Simulation summary

formula  case  method  remark  result
a-HfO₂ with an OH site density of 6.7 sites/nm²  inhibitor layer of 1-octanethiol (bound by OctSH + OH* → C8H17S* + H2O), 1.19 nm² cell  optB88-vdW//r2SCAN+rVV10  r2SCAN+rVV10 missed its lab check on layers' densities and losses; one patch of a glass that a learned potential made; the full layer is unfavourable at 200 °C and 100 Pa  maximum coverage before sites run out or added molecules gain over 0.7 eV less than the first 4.2 molecules per nm²
hydroxylated monoclinic ZrO₂(-111) with 4.5 bridging OH nm⁻²  bis(acetylacetonato)dicarbonylruthenium adsorbed, 1.33 nm² cell, gas at 10 Pa  transition-state theory on rev-vdW-DF2//r2SCAN+rVV10  not checked against measurements; crowded by its periodic images; includes a rearrangement of the surface; the adsorbed molecule has a nearly broken bond  log10 θeq of the intact molecule at 250 °C, neglecting reactions -2.4
Ru(0001) with O adatoms occupying 25% of the hcp hollow sites in a (2×2) array  reaction Hf(MeCp)2Me(OMe) → Hf(MeCp)2Me* + OMe* (Hf(MeCp)2Me(OMe) = methoxo(methyl)bis(methylcyclopentadienyl)hafnium), 1.01 nm² cell  optB88-vdW//r2SCAN+rVV10  not checked against measurements  ΔE, separated reactants → adsorbed products -1.70 eV
bare noncrystalline Al₂O₃  reaction Ru(tmm)(CO)3 → Ru(tmm)(CO)2* + CO (Ru(tmm)(CO)3 = tricarbonyl(trimethylenemethane)ruthenium), 1.11 nm² cell  optB88-vdW//r2SCAN+rVV10  r2SCAN+rVV10 missed its lab check on barriers; one patch of a glass that a learned potential made  ETS relative to the separated reactants -0.12 eV
(101) surface of α-cristobalite SiO₂ with 4.9 Si–H bonds per nm²  reaction Mo(CO)6 → Mo(CO)5* + CO, 1.63 nm² cell  ωB97M-V//r2SCAN+rVV10  r2SCAN+rVV10 missed its lab check on barriers; a lower path may exist; the saddle may be that of another motion  energy barrier with respect to the adsorbed state 1.44 eV; ETS relative to the separated reactants 0.99 eV
Cu(100) with a c(2×2) Cl overlayer at half-monolayer coverage in fourfold hollows  reaction RuO4 → RuO3(Cl)* + O* (insertion of its Ru=O into the surface's bond to Cl, with what it took from the surface in brackets, in which further bonds part too), 1.01 nm² cell  r2SCAN+rVV10  other bonds change too  Ru–Cl bond length of the newly formed bond in the product 2.22 Å; O–Cu bond length of the newly formed bond in the product 1.98 Å
pristine TiN(100)  MoO2Cl2 adsorbed on a full inhibitor layer of p-toluidine (bound by toluidine → C7H8N* + ½ H2; 5.6 per nm²), 1.78 nm² cell  r2SCAN+rVV10  not checked against measurements  non-dissociative adsorption energy (negative if bound) -0.52 eV
bare W(110)  reaction [C4H9S]* + Mo(NtBu)2(NMe2)2 → NMe2* + [C4H9S]Mo(NtBu)2(NMe2) (Mo(NtBu)2(NMe2)2 = bis(tert-butylimido)bis(dimethylamido)molybdenum) at a full inhibitor layer of butanethiol (bound by BuSH → C4H9S* + ½ H2; 6.1 per nm²), less one molecule per cell,, 1.48 nm² cell  r2SCAN+rVV10  not checked against measurements; from a constrained structure, not a true saddle; the reference layer relaxed to a lower form  ETS relative to the separated reactants 6.95 eV; energy barrier with respect to the adsorbed state 7.71 eV
clean Mo(110)  reaction MoF6 → MoF4* + F* + F* at a full inhibitor layer of butylphosphonic acid (bound by BuPO3H2 → PC4H10O3* + ½ H2; 5.9 per nm²), less one molecule per cell,, 1.54 nm² cell  r2SCAN+rVV10  not checked against measurements; its electronic state is in doubt; other bonds change too; the reference layer relaxed to a lower form; the top may be a constrained point on the way into the layer  ETS relative to the separated reactants 0.46 eV
clean Ir(111)  reaction RuCp2 → C10H9Ru* + H* (by C-H scission; RuCp2 = bis(cyclopentadienyl)ruthenium), 1.02 nm² cell  r2SCAN+rVV10  -  C–H separation at the saddle point for the bond that breaks 1.40 Å; TS imaginary frequency (lower bound) 500 1/cm; ΔZPE‡ relative to the separated reactants -0.23 eV
amorphous Si₃N₄ with 4.3×10¹⁴ cm⁻² NH₂ and 4.3×10¹⁴ cm⁻² NH  reaction N-H* + MoCl5 → N-MoCl4* + HCl at a full inhibitor layer of phenol (bound by phenol → C6H5O* + H*; 1.7 per nm²), less one molecule per cell,, 1.16 nm² cell, gas at 10 Pa  transition-state theory on optB88-vdW//r2SCAN+rVV10  not checked against measurements; its edge-sharing tetrahedra may be unusually reactive; its electronic state is in doubt; one patch of a glass that a learned potential made; the slab has a lower form; with estimated vibrations  log10 of the net rate per site in s⁻¹ at 250 °C, for this reaction in the absence of competing ones 4.1; log10 of the net rate per site in s⁻¹ at 400 °C, for this reaction in the absence of competing ones 4.0; log10 of the net rate per site in s⁻¹ at 550 °C, for this reaction in the absence of competing ones 3.6
OH-covered wurtzite CoO(0001) (5.7 bridging OH/nm²) as a model for the native oxide on Co  HfCl4 adsorbed on a full inhibitor layer of (dimethylamino)trimethylsilane (bound by SiMe3(NMe2) + H* → SiC3H9* + C2H7N; 2.8 per nm²), less one molecule per cell,, 1.40 nm² cell  transition-state theory on rev-vdW-DF2//r2SCAN+rVV10  not checked against measurements; this method nearly closes the oxide's gap; with estimated vibrations  Ea(molecular desorption, 250 °C) in the Arrhenius rate law 2.92 eV; lg(k_des/s⁻¹), molecular desorption, T = 150 °C -16.9; lg(k_des/s⁻¹), molecular desorption, T = 250 °C -10.2; lg(k_des/s⁻¹), molecular desorption, T = 350 °C -5.7
amorphous WO3 with 4.1 OH per nm² (a model of tungsten's native oxide)  H2O adsorbed on a full inhibitor layer of trimethoxy(propyl)silane (bound by Si(nPr)(OMe)3 + H* → SiC5H13O2* + CH4O; 2.0 per nm²), 1.46 nm² cell  transition-state theory on HSE06-D3(BJ)//r2SCAN+rVV10  r2SCAN+rVV10 missed its lab check on layers' densities and losses; one patch of a glass that a learned potential made  lg(k_des/s⁻¹), molecular desorption, T = 150 °C 12.7